We ran r2SCAN on a Zn atom (neighbours O at 2.04, 2.06, 2.14 and 2.25 Å; H at 1.80 Å; nearest metal Zn at 2.74 Å; 1.8 Å from the defect) at an O vacancy holding one H (charge +1; as H on metal; the missing O was bonded to 1 In and 3 Zn; nearest metals Zn at 1.9 Å, Zn at 2.0 Å, In at 2.0 Å, Zn at 2.8 Å and Zn at 3.3 Å) in amorphous InGaZnO4 (remark: not checked against measurements; a learned potential made the glass; includes a lasting rearrangement of the glass; without the cell's charged background, about 0.2 eV higher per unit of positive charge; with the core hole its sign may differ) and found that its initial-state Zn 1s core-level shift (CLS) from the mean Zn binding energy in the defect-free film is 0.92 eV and its initial-state Zn 1s core-level binding energy shift relative to the same atom in the defect-free structure is 0.64 eV.